Computed values

| compound | case | method | remark | energy referenced to the polar Pca21 structure [meV per formula unit] |
|---|---|---|---|---|
| Ca/W co-doped tetragonal ZrO2 (P42/nmc) with 6.25% Ca and 6.25% W on the cation sites | stress-free, Zr28Ca2W2O64 SQS supercell, one configuration | r2SCAN+rVV10 | this method missed its lab check | -7.6 |
| Mg/Mo co-doped tetragonal ZrO2 (P42/nmc) with 3.12% Mg and 3.12% Mo on the cation sites | stress-free, Zr30MgMoO64 SQS supercell, one configuration | r2SCAN+rVV10 | this method missed its lab check | 8.5 |
| Sc/P co-doped tetragonal HfO2 (P42/nmc) with 6.25% Sc and 6.25% P on the cation sites | stress-free, Hf28Sc2P2O64 SQS supercell, one configuration | r2SCAN | the same calculation in r2SCAN+rVV10 missed its lab check; the tetragonal cell is distorted, and is tetragonal only on average | -81.8 |
| antipolar orthorhombic (Pbca) ZrO2 with Al on 12.5% of the cation sites and compensating vacancies on 3.12% of the O sites, with the dopants clustered on neighbouring sites | σ = 0, Zr28Al4O62 supercell | LDA | not checked against measurements | -6.1 |
| antipolar orthorhombic (Pbca) HfO2 with Mg on 6.25% of the cation sites and Mo on 6.25% of the cation sites | stress-free, one quasi-random Hf28Mg2Mo2O64 cell | LDA | not checked against measurements | -11.7 |
| non-polar orthorhombic (Pbcn) HfO2 with Sr on 3.12% of the cation sites, compensating vacancies on 1.56% of the O sites and uncompensated vacancies on 1.56% of the O sites | stress-free, Hf31SrO62 SQS supercell, one configuration | r2SCAN | not checked against measurements | 43.9 |
| cation-anion co-doped m-ZrO2 (P21/c), Y on 3.12% of cation sites, H on 1.56% of anion sites | stress-free, Zr31YO63H SQS supercell, one configuration | PBEsol | not checked against measurements | -49.4 |
| germanium and cerium co-doped ZrO2, monoclinic P21/c polymorph, 3.12% and 3.12% of cation sites respectively | stress-free, Zr30GeCeO64 SQS supercell, one configuration | HSE06 on r2SCAN+rVV10 geometries | not checked against measurements | -55.2 |